DFT results

Formula, Space group, Functional, Result
PtCuZn4, C2/m, r²SCAN, unscreened Drude plasma energy 7.82 eV; lowest bare plasma energy over all polarisations 7.48 eV; energy of the lowest plasmon mode 14.28 eV; plasmonic figure of merit −ε′/ε″ at 633 nm 0.94; opaque-surface solar absorptance α_sol 24 %; fraction of daylight transmitted by a 10-nm-thick film 31 %
Ga2O7Sr4, #14, r²SCAN, electron effective mass m* 0.41 mₑ
GdO2Y, #166, r²SCAN, calculated band gap 0.0 eV
CoCr2Mn, #47, r²SCAN, average Bader volume of Cr 11.9 Å3; average Bader volume of Mn 11.9 Å3; average Bader volume of Co 13.6 Å3
Ca2CrPt4Ge3, P-4m2, r²SCAN, magnitude of the Cr spin magnetic moment with spin-orbit coupling 3.23 Bohr magnetons
COSc2, #15, HSE, calculated band gap 0.2 eV
Al4Ir2Y, #62, r²SCAN, DOS at the Fermi level (SOC included) 0.50 per eV per atom; cohesive energy per atom with spin-orbit coupling (SOC) 5.32 eV atom⁻¹
LaMnOSb, #129, r²SCAN, ratio of bulk to shear moduli (K/G) 1.77; longitudinal elastic wave velocity (vl) 4.23 km/s; transverse wave speed cT 2.40 km/s; mean sound velocity vm 2.67 km/s; T_Debye 285 K; minimum lattice thermal conductivity κ_min 0.65 W/m·K